Computed values

r2SCAN gives TaCoRu2 (P4/mmm) a formation energy per atom of -0.2 eV/atom. r2SCAN gives HfIrAl (P-62m) a 5d-projected electron count per Hf site in the occupied bands of 3.0, a normalized first moment of the occupied Hf 5d projected density of states about E_F of -2.94 eV, a 5d-projected electron count per Ir site in the occupied bands of 8.0, a normalized first moment of the occupied Ir 5d projected density of states about E_F of -3.32 eV, a 3p-projected electron count per Al site in the occupied bands of 2.3 and a normalized first moment of the occupied Al 3p projected density of states about E_F of -3.51 eV. r2SCAN gives LaAu10Zn2 (Fmmm) a mean atoms-in-molecules (AIM) basin volume for La of 20.8 Å³, a mean atoms-in-molecules (AIM) basin volume for Au of 19.9 Å³ and a mean atoms-in-molecules (AIM) basin volume for Zn of 11.3 Å³. r2SCAN+U predicts that PuAm2O6 (P-3m1) has a Pu 6d PDOS at E_F (states/eV/Pu atom) of 0.025, a Pu 5f PDOS at E_F (states/eV/Pu atom) of 0.24, an Am 6d PDOS at E_F (states/eV/Am atom) of 0.039, an Am 5f PDOS at E_F (states/eV/Am atom) of 1.63 and an O 2p PDOS at E_F (states/eV/O atom) of 0.25.